Simulation summary

compound & system & functional & remark & Ti 2p3/2 BE shift from the substrate signal [eV] & initial-state component of the Ti 2p3/2 binding energy shift with respect to the substrate line [eV] & final-state (screening) contribution to the Ti 2p3/2 binding energy shift from the substrate line [eV] \\
\hline
bare C54-TiSi2(001) & surface Ti atom (bonded to H and 8 Si, and to C of the adsorbate; level with the adsorbate-free surface's top heavy atom) beside reacted Pt(MeCp)Me3 (split into C3H9Pt (on Si and Ti) and C6H7 (on Ti)), coverage 0.64 per nm² & r2SCAN ΔSCF on r2SCAN+rVV10 geometries & its lab check passed, but had no case like this; the thin slab distorts; the surface is metastable, as it has a lower form; other products may be lower & 0.74 & 1.09 & -0.35 \\
bare TiN(100) & surface Ti atom (bonded to 5 N, and to I of the adsorbate; 0.1 Å below the adsorbate-free surface's top heavy atom) beside intact adsorbed EtI, coverage 0.86 per nm² & r2SCAN ΔSCF on r2SCAN+rVV10 geometries & its lab check passed, but had no case like this & 0.09 & 0.18 & -0.09 \\